Calculated properties

At the PBE level, the (110) surface plane of zinc-blende BN (5.1 Å thin film) shows an ionisation energy of 6.46 eV.

According to PBEsol, the (110) surface plane of tetragonal HfCd (space group No. 129) (6.4 Å thin film) has a surface energy σ of 1.64 J/m2.

According to PBE, neutral selenium on the sulfur site in monoclinic ZnCd2SSe2 (space group No. 8) (30-atom supercell, elemental reference states) has a formation enthalpy of 0.04 eV.

According to HSE06@PBE, the (010) surface plane of orthorhombic MgPbS2 (space group No. 59) (11.4 Å thin film) has an E_vac − E_CBM of 2.82 eV.